Simulation summary

Compound  Symmetry  System  Method  Remark  Result
SnGeSi(010) surface  #8  8.3 Å film, hydrogen-capped  HSE06 hybrid DFT  -  calculated bandgap energy 1.90 eV
Al$_{3}$InO$_{6}$  #146  Pb$_\text{In}$, 1 in 4  TPSS  doubtful: it includes the strain energy of another functional's geometry  substitution energy 2.66 eV
Cd$_{2}$SSe(11-20) surface  #156  6.3 Å film  DFT (PBE)  -  calculated lowest direct bandgap 1.929 eV
9R lithium metal  #166  neutral V$_\text{Li}$ (site 2 of 2), 48-atom cell  LAK  -  near-Fermi-level density of states (DOS, window half-width ≈ 0.4 eV) 0.410 states/eV per atom
Sn$_{2}$S$_{3}$Te  #46  neutral V$_\text{S}$ (site 2 of 2), 24-atom cell, from the pure elements  MACE-MPA-0 (machine-learned potential)  -  defect formation energy 1.09 eV
CrReO4  P-43m  -  DFT (PBEsol)  -  bulk modulus B$_{0}$ 85 GPa
GaIn$_{4}$Sb$_{5}$(100) surface  #44  9.1 Å film  DFT (PBEsol)  -  conduction band minimum below the vacuum level 3.91 eV
In$_{2}$Ca$_{4}$N  #141  C$_\text{N}$, 1 in 4  r2SCAN meta-GGA  -  substitution energy 3.54 eV